First-principles data

hydroxylated monoclinic HfO2(001), with 7.6 bridging OH per nm², Cl atom (bonded to Al; accepting an H bond from O; one of 2 alike) of intact adsorbed AlCl3, coverage 0.95 per nm²
functional: HSE06 ΔSCF on r2SCAN+rVV10 geometries
remark: its lab check passed, but had no case like this; at best metastable, as a reacted form is lower
core-level Cl 2p3/2 binding energy (from the vacuum level of the adsorbate-free surface, calibrated to one measured line): 204.25 eV

hydroxylated α-Al2O3(0001), with 15.3 bridging OH per nm², Cl atom (bonded to W; accepting an H bond from O) of intact adsorbed WOCl4, coverage 0.73 per nm²
functional: HSE06 ΔSCF on r2SCAN+rVV10 geometries
remark: its lab check passed, but had no case like this; a bond of the surface opens
core-level Cl 2p3/2 binding energy (from the vacuum level of the adsorbate-free surface, calibrated to one measured line): 202.52 eV